{"formula": "the reaction Ti(CH3)Cl3* → Ti(CH2)Cl3* + H* on Si-terminated C54-TiSi2(111) precovered with 17.6 Ti per nm²", "case": "1.36 nm² cell", "xc": "RPBE//rev-vdW-DF2", "remark": "the program warned about an electronic state; the clean surface was searched harder than the layer; the clean surface's value is doubtful", "TS energy shift, covered minus clean surface, gas-referenced [eV]": -4.53}
{"formula": "dissociation of adsorbed HCOOH into adsorbed COOH and H on O-precovered Ru(10-15) (8.9 O atoms per nm²)", "case": "1.35 nm² cell", "xc": "RPBE//rev-vdW-DF2", "remark": "the layer rearranges into a higher form than its reference, and a lower one may exist; the search may have missed a lower arrangement of the layer; the clean surface's value is doubtful", "TS energy shift, covered minus clean surface, gas-referenced [eV]": 1.18}